First-principles data

At the PBEsol, harmonic level, PmCuOSe [P4/nmm] shows a highest lattice vibrational frequency ν$_{max}$ at the PBEsol level of 565 cm⁻¹, a GGA-PBEsol frequency of the leading phonon instability (negative, 0 if absent) of 0 cm⁻¹ and a PBEsol frequency of the lowest zone-center optical mode (imaginary given as negative) of 64 cm⁻¹.
At the PBEsol, harmonic level, AuInO$_2$ [P6$_3$/mmc, no. 194] shows a highest lattice vibrational frequency ν$_{max}$ at the PBEsol level of 654 cm⁻¹, a GGA-PBEsol frequency of the leading phonon instability (negative, 0 if absent) of 0 cm⁻¹ and a PBEsol frequency of the lowest zone-center optical mode (imaginary given as negative) of 34 cm⁻¹.